First-principles data

Q: What does r2SCAN+rVV10 give for the band of the C-H stretch of CH bonded to two C and Hf (mixed with the O-H stretch of hydrogen-bonded OH bonded to Si; 11 modes per cell) at the reacting site after the step O-Hf(C5H5)2Cl* + H2O → O-Hf(C5H5)2(OH)* + HCl (earlier: HfCp2Cl2 binds at O-H and loses Cl as HCl) on Q³ α-cristobalite SiO<sub>2</sub>(101) surface (4.9 SiOH nm⁻²) (computational cell 1.6 nm² in area) (remark: the product may have lower forms)?
A: The average interatomic distance in the bonds that stretch is 1.081 Å and the Cartesian spring constant between the bonded atoms along the internuclear axis is 33.7 eV/Å².